* ZnAg₂Mg in Fm3̄m, r2SCAN-relaxed structure: PBEsol ballistic conductance per unit area across the (001) plane 0.856 ×10¹⁵ S/m², ballistic conductance per unit area across the (110) plane 0.838 ×10¹⁵ S/m², ballistic conductance per unit area across the (111) plane 0.876 ×10¹⁵ S/m²
* Cu₄TlSe₃ in P4/mmm, r2SCAN-relaxed structure: LAK ballistic conductance per unit area across the (001) plane 0.0888 ×10¹⁵ S/m², ballistic conductance per unit area across the (100) plane 0.283 ×10¹⁵ S/m², ballistic conductance per unit area across the (110) plane 0.269 ×10¹⁵ S/m², ballistic conductance per unit area across the (101) plane 0.267 ×10¹⁵ S/m², ballistic conductance per unit area across the (111) plane 0.261 ×10¹⁵ S/m²